hydroxylated α-Al2O3(0001), with 15.3 bridging OH per nm², reaction O-H* + CoCp2 → O-Co(C5H5)* + CpH (first ligand exchange), 1.37 nm² cell | r2SCAN+rVV10 (remark: not checked against measurements; includes a rearrangement after desorption; its electronic state is in doubt) | desorption energy of the gaseous product -0.40 eV
β-Si3N4, gold replacing silicon, charge -2, spin 1/2, about C1 symmetry | DD-PBE0 on HSE06 geometries | total net spin on gold atoms 0.48 electrons | total net spin on nitrogen atoms 0.48 electrons | total net spin on silicon atoms 0.04 electrons
zinc blende Al0.67Sc0.33N doped with 4.17% B on the cation sites, stress-free, one quasi-random Al30Sc16B2N48 cell | HSE06 on r2SCAN+rVV10 geometries (remark: not checked against measurements) | valence-band maximum relative to that of the wurtzite phase, aligned at the anions -0.44 eV | shift of the conduction band minimum from its wurtzite-phase value, referenced to the anions -0.54 eV
Al3Ta(110), Al-terminated: cyclo[CCCHCHCH]* → CCHCHCHC* | r2SCAN+rVV10//rev-vdW-DF2 (remark: the same calculation in rev-vdW-DF2 missed its lab check) | forward barrier E_a,fwd, referenced to the adsorbed reactant 0.81 eV
clean RuAl(110) surface, Si atom (in ClSi; bonded to Cl, and to 2 Ru of the surface) of reacted SiH2Cl2 (split into ClSi (on Ru), 2 × H (on Ru) and Cl (on Al and Ru)), coverage 1.00 per nm² | r2SCAN ΔSCF on r2SCAN+rVV10 geometries (remark: not checked against measurements; other products may be lower) | Si 2p3/2 XPS chemical shift vs. Si bonded to 2 H and 2 Cl in SiH2Cl2 vapor with the adsorbate-free surface's work function added -4.35 eV | initial-state ΔBE of Si 2p3/2 (reference: Si bonded to 2 H and 2 Cl in SiH2Cl2 vapor, work function of the adsorbate-free surface added) -0.65 eV | final-state (screening) part of the Si 2p3/2 shift (relative to Si bonded to 2 H and 2 Cl in gaseous SiH2Cl2, after adding the adsorbate-free surface's work function) -3.70 eV
reaction Ir(C2H4)2Cp(g) + 23/2 H2(g) → Ir(s) + 9 CH4(g) | CCSD(T) with measured sublimation enthalpies | reaction enthalpy ΔH at T = 298 K -9.26 eV
(La, Ta) co-doped monoclinic HfO2 (P21/c) with 6.25% La and 6.25% Ta on the cation sites, clamped to the polar phase's (001) plane at +2% biaxial strain, in its own lowest orientation, one quasi-random Hf28La2Ta2O64 cell | r2SCAN+rVV10 | mean BEC of La 4.31 e | mean BEC of Hf 5.17 e | mean BEC of Ta 6.23 e | mean BEC of O -2.59 e
Mo3Al [Pm-3n] | PBEsol + non-self-consistent spin-orbit coupling on rescaled r2SCAN geometries | bulk N(E_F) 0.406 states/(eV atom)
Ga2O3 (amorphous), O atom (neighbours Ga at 1.83 Å (which has 4 O), Ga at 1.83 Å (4 O), Ga at 2.02 Å (6 O)), defect-free, quenched sample 1, 1 eV broadening, energy scale calibrated to ZnO's measured peak | LAK with a full core hole on r2SCAN geometries (remark: not checked against measurements; a learned potential made the glass) | cross section at the 1st of 4 maxima in the O K-edge NEXAFS spectrum 0.88 Mb | O K-edge XANES peak height (absolute cross section, 2nd of 4 peaks) 0.96 Mb | O K-edge absorption cross section at the 3rd of 4 peaks 0.92 Mb | maximum cross-section of the 4th of 4 peaks in the O K-edge absorption spectrum 0.45 Mb
gas-phase dissociation HfCpMe3 → HfMe3 + Cp | r2SCAN-D4//ωB97X-D3(BJ) (remark: not checked against measurements) | energy required to break the bond at T = 0 K 4.48 eV
methyl alcohol adsorbed on an uncovered tantalum (110) surface, coverage 0.81 per nm², intact | r2SCAN+rVV10 (remark: at best metastable, as a reacted form is lower in r2SCAN+rVV10) | q_ads (Bader, net) -0.09 e | ΔΦ -0.76 eV
reduced-density amorphous InGaZnO4 (ρ = 5.53 g cm⁻³), Ga atom (bonded to 4 O; 3.05 Å from the defect) at interstitial H (charge +1; as a hydroxyl; nearest metals In at 2.6 Å, In at 2.6 Å, Zn at 2.8 Å, Ga at 3.0 Å and Ga at 3.0 Å) | LAK on r2SCAN geometries (remark: such values missed their lab check; a learned potential made the glass) | nuclear quadrupole coupling constant C_Q of ⁷¹Ga -10.7 MHz
clean Si(001)-2×1, with one Sb atom in the nearest like top site that isn't bonded to the site, reaction SiH4(g) → SiH3* + H* (dissociative adsorption) at the two atoms of one dimer (bare Si and bare Si), 2.36 nm² cell | HSE06-D3(BJ)//r2SCAN+rVV10 (remark: r2SCAN+rVV10 missed its lab check on barriers) | ΔE‡ (from the adsorbed state) 0.25 eV | E_TS − E(separated reactants) -0.23 eV | energy barrier of the reverse step 2.16 eV | maximum uphill energy along the reaction pathway, from any state to any later one 0.25 eV
interstitial W inside the layer in free-standing monolayer 2H-WSe2 | r2SCAN+rVV10 (remark: such values missed their lab check) | transition level ε(+2/+1) measured from the VBM -0.42 eV | transition level ε(+2/+1) measured down from the CBM 2.12 eV | absolute (+2/+1) transition level (vacuum level = 0) -5.76 eV
gas-phase electron-impact dissociative ionization e + SiHCl3 → SiHCl2⁺ + Cl + 2e | B2GP-PLYP-D3(BJ)//ωB97X-D3(BJ) (remark: not checked against measurements) | 0 K thermochemical threshold energy 12.41 eV
gaseous 2,2,2-trifluoroethanol (CF3CH2OH), C atom (bonded to 3 F and C), isolated molecule | r2SCAN ΔSCF on r2SCAN+rVV10 geometries | C 1s core ionization energy (vacuum-level reference, calibrated using one measured peak) 298.49 eV | XPS chemical shift of C 1s vs. C bonded to 4 H in CH4(g) 7.65 eV | initial-state term of ΔE_B(C 1s) relative to C attached to 4 H in CH4 gas 7.57 eV | final-state relaxation contribution to the C 1s chemical shift from carbon bonded to 4 hydrogen atoms in the free CH4 molecule 0.08 eV
wurtzite ZnO [P63mc], copper replacing zinc, charge 0, spin 1/2, about Cs symmetry, nucleus: Zn with 4 O at 1.97 Å, 3.23 Å from the atom with the most spin | r2SCAN on HSE06 geometries (remark: its structure isn't quite that of the measured centre; the isotropic part lacks core polarization) | a_iso(⁶⁷Zn) -0.01 MHz | axial hyperfine parameter b(⁶⁷Zn) (where A∥ = a + 2b) 0.59 MHz
zinc blende AlN doped with 8.33% Dy on the cation sites, stress-free, one quasi-random Al44Dy4N48 cell | r2SCAN+rVV10 | effective number of nearest neighbors of Al 4.0 | mean bond distance of Al to its bonded neighbours 1.900 Å | effective number of nearest neighbors of Dy 4.0 | mean bond distance of Dy to its bonded neighbours 2.191 Å | effective number of nearest neighbors of N 3.8 | mean bond distance of N to its bonded neighbours 1.908 Å
an N dangling bond (backed by three Ga) near the interface of SiO2 on GaN(1-100), 0.7 Å into the GaN from interface 2, total charge 0, reaction: N• + H2 → N-H + H | DFT (r2SCAN) (remark: one path at one site in one model; only H's modes are counted; not checked against measurements) | ΔZPE of the forward barrier for H -0.020 eV | zero-point correction to the forward migration or reaction barrier for ²H -0.014 eV | ΔZPE of the reverse barrier with hydrogen -0.048 eV | zero-point contribution to the barrier of the back reaction with deuterium -0.034 eV | zero-point energy correction to the reaction energy, with hydrogen 0.028 eV | ZPE correction to ΔE_rxn with D in place of H 0.020 eV
Langmuir-Hinshelwood step O* + C5H5* → OH* + cyclo[CCHCHCHCH]* on the (10-11) facet of Ru | rev-vdW-DF2 (remark: not checked against measurements) | ΔE_rxn (species adsorbed separately) 0.60 eV
CH2C(O)O* + O* → CHC(O)O* + OH* step on the (211) surface of Rh | harmonic transition-state theory on r2SCAN+rVV10//rev-vdW-DF2 (remark: the same calculation in rev-vdW-DF2 missed its lab check on barriers; the slab's lower magnetic state isn't used) | log10(k_f/s⁻¹) at 200 °C, per site at unit coverages -0.8 | log10(k_f/s⁻¹) at 300 °C, per site at unit coverages 1.5 | log10(k_f/s⁻¹) at 400 °C, per site at unit coverages 3.2 | log10(k_rev/s⁻¹) at 300 °C, per site at unit coverages -0.4
the gas-phase ion-pair formation e⁻ + TiCl4(SMe2) → TiCl3(SMe2)⁺ + Cl⁻ + e⁻ | ωB97M-V//ωB97X-D3(BJ) (remark: not checked against measurements) | 0 K thermochemical threshold energy 6.87 eV
C substituting for Si close to the interface between SiO2 and 4H-SiC(1-100), 2.8 Å into the 4H-SiC from interface 1, at a site bonded to 4 C | HISS (remark: one site in one model; shallow levels aren't counted) | stable charge state q for all Fermi levels in the 4H-SiC gap 0.00 e
amorphous HfO2 with 6.7×10¹⁴ F atoms/cm², etch step *HfF5 + *O + HF(g) + H2O(g) → *HfF5-F + *O-H + H2O(g) (HF splitting its H-F bond over HfF5 and O, with H2O as the proton's relay), at a site where one Hf atom starts bonded to F at 1.89, F at 2.06, F at 2.09, F at 2.15, F at 2.16, O at 1.96 Å, 1.19 nm² cell | transition-state theory on rev-vdW-DF2//r2SCAN+rVV10 (remark: not checked against measurements; a barrierless path may exist; a higher saddle may lie on the way; a lower path may exist; one patch of a glass that a learned potential made; one site of one small amorphous model; the products lie above the transition state; the saddle may be that of another motion; the surface is metastable, as it has a lower form) | log10 of the rate constant (s⁻¹) from the adsorbed state at 25 °C -0.2 | log10 of the rate constant (s⁻¹) from the adsorbed state at 250 °C 5.7 | log10 of the rate constant (s⁻¹) from the adsorbed state at 600 °C 8.9